Computed values

crystal  space group  system  method  remark  result
CuIn2Bi2  C2/c  neutral In interstitial, 30-atom cell, from the pure elements  DFT-PBEsol  doubtful  formation enthalpy 1.2 eV
Pd4Ag  Immm  (010) surface, 7.8 Å film  HISS  doubtful: it includes the strain energy of another functional's geometry  surface energy 1.3 J m-2
ScCu4In3O8  No. 10  S_O defect (site 2 of 4), site fraction 1/16  vdW-DF-cx  doubtful: it includes the strain energy of another functional's geometry  energy of substitution 2.5 eV
Fe4Co3PtNi2  No. 38  (010) surface plane, 3.6 Å slab  HISS  -  theoretical band gap 0.0 eV
Cu5Zn2Al  No. 139  (100) surface plane, 3.7 Å slab  DFT (LDA)  -  theoretical band gap 0.0 eV
UAs  No. 221  -  DFT-PBEsol  -  unit-cell parameter a 3.450 Å
ordered MoAs0.25P0.75  No. 6  -  optPBE-vdW  -  volume 15 Å3/atom
YbIr2  Fd-3m  neutral Yb-on-Ir antisite, 24-atom cell, Ir-rich  r²SCAN-L  doubtful: it includes the strain energy of another functional's geometry  formation enthalpy 3.2 eV
K2Li2SnTe4  No. 42  (110) surface plane, 17.3 Å slab  DFT-PBEsol  -  mean nearest-neighbour distance 2.917 Å; film thickness measured between the outermost atomic centers 16.32 Å; min. internuclear distance 2.691 Å
HfTi2Se  No. 63  (110) surface plane, 9.9 Å slab  MS-PBEl  -  mean density of states in a window of roughly ±0.2 eV centred on E_F 0.710 states/eV per atom
Ba2Cd  No. 139  (110) surface plane, 17.8 Å slab  DFT (LDA)  -  theoretical band gap 0.0 eV
Nb2Ni2GeSi  No. 26  (010) surface plane, 7.1 Å slab  DFT-HSE06  -  theoretical band gap 0.0 eV
SrLa2ZrO6  No. 146  -  DFT-r2SCAN  -  formation enthalpy -3.6 eV/atom
Ti3Ta2NbRu6  No. 99  -  HISS  -  mean density of states in a window of roughly ±0.4 eV centred on E_F 0.490 states/eV per atom
MnCo5Al4  No. 123  C_i (q = 0) defect, vs. pure elements, 40 atoms/cell  DFT-r2SCAN  doubtful  formation enthalpy 1.7 eV
YUO4  No. 141  -  DFT-r2SCAN  -  largest local spin magnetic moment μ_spin 1.095 μ_B
Sr3Ag8Sn  No. 8  Ar_i (q = 0) defect, vs. pure elements, 36 atoms/cell  DFT-PBEsol  -  formation enthalpy 3.5 eV
ordered Ga0.6Al0.4P  No. 44  (010) surface plane, 9.6 Å slab  DFT-r2SCAN  -  electron affinity 4.5 eV
zinc-blende LiCl  -  (110) surface plane, 11.5 Å slab  DFT-r2SCAN  -  electron affinity 1.3 eV
In6P5As  No. 5  As_P (q = 0) defect (site 3 of 3), vs. pure elements, 36 atoms/cell  DFT-HSE06  doubtful: it includes the strain energy of another functional's geometry  formation enthalpy 0.0 eV
FeTa2O6  No. 12  (010) surface plane, 3.8 Å slab  r²SCAN+rVV10  doubtful: it includes the strain energy of another functional's geometry  surface energy 1.1 J m-2
Sr3Cu2Zn2Sb4  No. 164  -  vdW-DF3-opt1  -  theoretical E_gap (HOMO-LUMO) 0.000 eV
MgLa3Al2  No. 164  (11-20) surface plane, 8.0 Å slab  DFT-r2SCAN  -  theoretical band gap 0.0 eV
In4GaP4As  I-4m2  neutral As-on-In antisite (next to 4 P), 30-atom cell, from the pure elements  DFT-PBEsol  -  formation enthalpy 1.9 eV
MgAl2O4  Cmcm  Mo substituting for Mg, 1 in 6  r²SCAN+rVV10  -  total spin magnetic moment of the cell 4 μ_B; largest local spin magnetic moment μ_spin 2.433 μ_B
MgCuAs  No. 156  (11-20) surface plane, 6.2 Å slab  DFT-PBEsol  -  ionisation energy 4.8 eV
CdSn7O8  No. 25  v_O (q = 0) defect (site 2 of 5), vs. pure elements, 32 atoms/cell  DFT-HSE06  doubtful: it includes the strain energy of another functional's geometry  formation enthalpy 2.7 eV
Mg2ZnCd2O5  Cm  -  DFT-PBEsol  doubtful  harmonic average of the effective mass of holes over crystal directions 0.629 m_0
B6N3P2As  No. 156  -  MN12-SX  -  mean density of states in a window of roughly ±0.4 eV centred on E_F 0.015 states/eV per atom
ZrSSe  No. 186  O_i (q = 0) defect, vs. pure elements, 24 atoms/cell  r²SCAN+D3(BJ)  -  formation enthalpy -1.2 eV
Ba3MgY3Se8  R-3m  neutral Y vacancy, 30-atom cell, from the pure elements  DFT-PBEsol  -  formation enthalpy 5.3 eV
Ti2InN  No. 194  Nb_In defect, site fraction 1/8  r²SCAN+D3(BJ)  -  mean density of states in a window of roughly ±0.4 eV centred on E_F 0.524 states/eV per atom